Calculated properties

tetragonal Ba2HfCrO6 in I4/mmm, tetragonal by PBE+U -> cell length a 5.723 Å, c lattice constant 8.251 Å